First-principles data

1. InAl3P2Sb2 (Cm), +2% biaxial strain in the (001) plane, other dimensions held: DFT-HSE06 lowest Γ-point phonon frequency excluding acoustic modes (imaginary reported as negative) 60.11 cm^-1